Computed values

Task: estimate the HISS result for the (0001) facet of Pt<sub>3</sub>Pd (P6<sub>3</sub>/mmc, #194) (4.6 Å thick).
Answer: near-Fermi-level density of states (DOS, window half-width ≈ 0.2 eV) 0.655 states/eV per atom

Q: What does r2SCAN meta-GGA give for a neutral missing copper atom in Ti<sub>2</sub>WCu (P4/mmm, #123) (32-site supercell) (remark: doubtful: a label or description may not fit the structure that was computed)?
A: The mean outward displacement of first-shell atoms from the defect site is -0.003 angstrom.

Q: What does r2SCAN meta-GGA give for Ti<sub>3</sub>CuGa<sub>3</sub> (C2/m, #12)?
A: The ΔE<sub>f</sub> is -0.40 eV/atom.

Task: estimate the HSE06 hybrid DFT result for Ti<sub>2</sub>Co<sub>3</sub>NiSiGe<sub>3</sub> (P1, #1).
Answer: near-Fermi-level density of states (DOS, window half-width ≈ 0.4 eV) 0.429 states/eV per atom and formation energy referenced to the C222 phases of Ti<sub>2</sub>Co<sub>3</sub>NiSi<sub>4</sub> and Ti<sub>2</sub>Co<sub>3</sub>NiGe<sub>4</sub> 1.064 meV per atom

Q: What does r2SCAN meta-GGA give for substitutional zirconium in molybdenum (sublattice concentration 1/32)?
A: The a-axis lattice constant is 3.162 angstrom, the ⟨d⟩ from the doped site to its 8 NNs is 2.794 angstrom and the volume change per atom is 1.037 %.

Task: estimate the BEEF-vdW result for a (100) film of RuIn3 (about 7 Å thick, with Pb for the outermost In).
Answer: workfunction 4.27 eV

Q: What does r2SCAN meta-GGA give for RbCrC2O6 (R-3)?
A: The a-axis lattice constant is 4.796 angstrom and the c-axis lattice parameter is 19.26 angstrom.

Task: estimate the HSE12s result for a neutral missing copper atom (site 2 of 2) in CaMg<sub>6</sub>Cu<sub>6</sub> (C2/m, #12) (26-site supercell).
Answer: near-Fermi-level density of states (DOS, window half-width ≈ 0.4 eV) 0.354 states/eV per atom